HgMgTe2 in R3m, rhombohedral, (11-20) face, 6.9 Å slab by WC -> ionization energy 5.3 eV
LiCaCoH6, (110)-oriented film, around 9 Å in thickness by vdW-DF2 -> ionization energy 5.2 eV
InCrO2 in R-3m, rhombohedral, (11-20) face, 9.0 Å slab by DFT-r2SCAN -> ionization energy 3.9 eV
InBP2 in R3m, rhombohedral, (11-20) face, 3.6 Å slab by DFT-HSE06 (remark: doubtful: this k-mesh is coarse for a metal) -> ionization energy 5.7 eV
LaZnPO in P4/nmm, (101) surface, 3.6 Å film by r2SCAN+D3(BJ) -> ionization energy 4.0 eV
Bi2Se2Te in R3m, rhombohedral, isolated sheet, 3 layers thick by rVV10 (remark: doubtful) -> ionization energy 4.9 eV
FeF2 in C2/m, (110) surface, 9.2 Å film by DFT-r2SCAN (remark: not the ground state) -> ionization energy 4.2 eV
ScOBr (scandium oxybromide), isolated sheet by DFT (LDA) -> ionization energy 7.4 eV
SrRuOsO6 in P312, trigonal, (11-20) face, 7.9 Å slab by mBEEF (remark: doubtful) -> ionization energy 5.3 eV
Cs6AlSb3 in P2_1/m, monoclinic, (010) face, 12.9 Å slab by DFT-r2SCAN -> ionization energy 2.2 eV
CuIrS2 in C2/m, monoclinic, (100) face, 17.5 Å slab by DFT-r2SCAN -> ionization energy 4.2 eV
In2TeSe in Cm, sheet, 2 layers by MGGAC (remark: doubtful) -> ionization energy 5.7 eV